Calculated properties

| Formula | Space group | Theory | Result |
|---|---|---|---|
| La2Pd3Ga | Fmmm, #69 | r2SCAN | R(450 nm) 47 %; R(550 nm) 44 %; R(633 nm) 49 %; R(650 nm) 51 % |
| Ti5RhPd4 | P4/mmm, #123 | r2SCAN | worst-axis resistivity scaling figure of merit ρ0 × λ 13.3 ×10⁻¹⁶ Ω m² |